DFT results

Within PBEsol, Ga4N3As in P3m1 is found to have an electronic density of states near the Fermi level (within about 0.2 eV) of 0.157 states/eV per atom.
Within GFN1-xTB (tight binding), AlGaInP3 in P3m1 (+1% biaxial strain in the (0001) plane) is found to have a mean atomic volume of 24 Å³/atom.
GaInY2N4 in Amm2 was studied in HSE12s+SOC, where its minimum optical phonon frequency ω_min at the Γ point (imaginary modes negative) equals 73.38 cm⁻¹.
Within HSE06, Ga3InAsSb3 in Cm (at 3 GPa) is found to have a calculated bandgap of 0.0 eV.
Within PET-OMAD-S (machine-learned potential), ZnHgSSe in R3m is found to have a minimum optical phonon frequency ω_min at the Γ point (imaginary modes negative) of 21.21 cm⁻¹.
Within HSE06, NaMgBN2 in I-4m2 (-1.5% uniaxial strain along [001]) is found to have a calculated bandgap of 3.0 eV.
Cu3Mg3S4Te2 in P3m1 was studied in PET-OMat-S (machine-learned potential), where its minimum optical phonon frequency ω_min at the Γ point (imaginary modes negative) equals 13.28 cm⁻¹.
Ru3WO8 in Immm was studied in PBEsol+DMFT, where its maximum PM-phase persistent d-shell moment equals 0.464 μB, its max. d-shell μ_inst equals 1.537 μB and its quasi-particle mass in units of the bare band mass equals 1.519.